First-principles data

Task: estimate the r²SCAN result for Se substituting for As at the As-core Lomer edge dislocation in GaAs (gallium arsenide) (F-43m) (Burgers vector 1/2⟨110⟩, line along ⟨110⟩, glide plane (001), core structure: 5/7 ring, one defect per 16.0 Å of line) (remark: this method missed its lab check in Si; may be much too strong, as the cell's other dislocations add to the shear; the clean dislocation would itself be charged; includes the potential of a charged line, which depends on the cell; the crystal between the cell's cores is strongly sheared).
Answer: defect–dislocation interaction energy at defect charge q = +1, with attraction counted as positive 0.04 eV

Task: estimate the HSE06 on r²SCAN geometries result for substitutional Cu on the Si site at the 90° Shockley partial dislocation in Si (silicon) (Fd-3m) (Burgers vector 1/6⟨112⟩, line along ⟨110⟩, glide plane (111), core structure: glide set, with the double-period reconstruction, one defect per 15.4 Å of line) (remark: the same calculation in r2SCAN missed its lab check).
Answer: dislocation binding energy for a Fermi level 0.09 eV above the valence band maximum, positive if attractive 1.36 eV and dislocation binding energy for a Fermi level 0.97 eV above the valence band maximum, positive if attractive 1.51 eV